Calculated properties

hexagonal BaGe2 (barium digermanide) in P6/mmm, #191 by HSEsol -> calculated band gap Eg 0.00 eV; vs measured: BaGe2 (orthorhombic, Pnma): band gap 1.0 eV
trigonal RhScBaO6 in P-31c, #163 by DFT-r2SCAN -> magnetization M 0.22 μB per atom
tetragonal HgPt6Fe in P4/mmm, #123 by DFT-PBEsol -> ΔEf -0.09 eV atom⁻¹
tetragonal Ni3PtFe2 in P4/mmm, #123, -2.4% biaxial strain in (001), no Poisson relaxation by DFT-PBEsol -> electronic DOS in a window of about ±0.2 eV centered on the Fermi energy 1.019 states/eV per atom, spin polarization P close to the Fermi level -38.00 %, maximum atom-resolved spin moment 2.564 μB, strain energy Es 22.84 meV atom⁻¹, average in-plane normal stress (+ tensile, − compressive) -14.04 GPa
trigonal LuY3La2O9 in P3m1, #156 by SevenNet-0 (machine-learned potential) -> ΔEf -3.49 eV atom⁻¹
Bi4As2Se3 in P-3m1, +0.75% uniaxial strain along [1-100] by r2SCANh -> calculated band gap Eg 0.92 eV
tetragonal Fe2UGe2 in I4/mmm, #139, +1% [001] uniaxial strain by SevenNet-0 (machine-learned potential) -> strain energy Es 0.517 meV atom⁻¹, tension-positive uniaxial stress 1.059 GPa
tetragonal AgCo in P4/nmm, #129 by DFT (LDA) -> ΔEf 0.23 eV atom⁻¹
triclinic C10H10O4Se2 in P-1, #2 by DFT (LDA) (remark: doubtful: it includes the strain energy of another functional's geometry) -> ΔEf -0.38 eV atom⁻¹
trigonal W3NbSe7Te in P3m1, #156 by GFN1-xTB (tight binding) -> K0 58 GPa
cubic AlAgNiTi in F-43m, #216 by PET-OMat-S (machine-learned potential) -> lowest Γ-point phonon frequency excluding acoustic modes (imaginary reported as negative) 160.7 cm⁻¹
cubic VS2 (vanadium disulfide) in Pa-3, #205 by OFR2 -> magnetization M 1.00 μB per atom